With PBE0-D3(BJ)/SMD//B3LYP-D4 with 12 explicit outer waters, we obtain for the aqueous equilibrium [MnF3(H2O)3] + F⁻ ⇌ [MnF4(H2O)2]⁻ + H2O (remark: the same calculation in ωB97M-V/SMD missed its lab check; the method's mean absolute error on like measurements is 2.2 log units) a log stability constant (log₁₀ K) at 25 °C of 1.5. With r2SCAN ΔSCF on r2SCAN+rVV10 geometries, we obtain for a surface Ti atom (bonded to 2 O and 3 N, and to O of the adsorbate; 1.1 Å below the adsorbate-free surface's top heavy atom; one of 2 alike) beside adsorbed atomic O on TiN(111), with a full layer of O in the places of the next N, and H on one O in three (coverage 1.08 per nm²) (remark: its lab check passed, but had no case like this; an idealized termination; a bond of the surface opens) a binding energy offset of the titanium 2p3/2 photoemission peak from the substrate's own peak of 0.42 eV, an initial-state Ti 2p3/2 chemical shift referenced to the substrate signal of 0.52 eV and a final-state relaxation term in BE(Ti 2p3/2) − BE(substrate Ti 2p3/2) of -0.10 eV. Calculations on an adlayer of CO on the Al-terminated (100) surface of RuAl (surface cell area 1.07 nm²) with rev-vdW-DF2 (remark: not checked against measurements; lies above a mixture of thinner and denser layers in rev-vdW-DF2) yield a ΔE<sub>ads</sub> per adsorbate (mean, 1.9 nm^-2, negative = exothermic) of -0.76 eV. Calculations on the reaction N-H* + SiH3(NiPr2) → N-SiH3* + HNiPr2 (SiH3(NiPr2) = (diisopropylamino)silane) on amorphous Si<sub>3</sub>N<sub>4</sub>, surface groups: 4.3 NH<sub>2</sub>/nm² + 4.3 NH/nm² (1.16 nm² supercell) with ωB97M-V//r2SCAN+rVV10 (remark: r2SCAN+rVV10 missed its lab check on barriers; a lower path may exist; its edge-sharing tetrahedra may be unusually reactive; one patch of a glass that a learned potential made; the slab has a lower form) yield a ΔE‡ (from the adsorbed state) of 1.35 eV and a transition-state level, with the zero of energy at the separated reactants of 0.57 eV.